First-principles data

Formula	Symmetry	Case	Method	Surface energy per unit area [J/m^2]
Pb2SSe	R-3m	(11-20) surface, 10.8 Å film	PBE	0.42